First-principles data

SG4 run on ordered Ga0.5Al0.5N in P4/nmm finished: calculated electronic band gap = 2.04 eV
PBEsol run on Ca6SnS8 in Fm-3m (remark: doubtful) finished: low-frequency dielectric constant = 11.3
PBEsol run on A15 V3Sn in Pm-3n, uniaxial strain ∥ [110]: -0.5% (remark: without LO-TO splitting) finished: top zone-centre optical mode = 266 cm⁻¹
PBEsol run on In5N2PAs2 in R3m finished: V/N = 22.1 A^3/atom
PET-MAD-S 1.6 (machine-learned potential) run on MgSc2Ta in Cmmm finished: V/N = 22.0 A^3/atom
r2SCAN run on Sr2MnO3 in Immm finished: V/N = 14.7 A^3/atom
r2SCAN run on La3CuSnSe7 in P6_3, (0001) in-plane biaxial strain of -2.4% finished: lowest zone-centre optic mode frequency (negative when imaginary) = 28.66 cm⁻¹, mean electronic dielectric constant ε∞ = 7.920, mean long-wavelength refractive index = 2.814
PBEsol run on ScCdAg2 in P4mm finished: elastic stiffness coefficient c13 = 81.44 GPa, elastic stiffness coefficient c33 = 111.7 GPa, elastic stiffness coefficient c44 = 53.03 GPa, orientationally averaged unscreened plasma frequency = 4.622 eV, bare in-plane plasma frequency ωp,ab = 4.561 eV, c-axis Drude plasma frequency = 4.740 eV